Computed values

MnIn2GaO6 (R3m, No. 160) was studied in DFT (r2SCAN), where its net magnetic moment μ equals 0.00 μB per atom.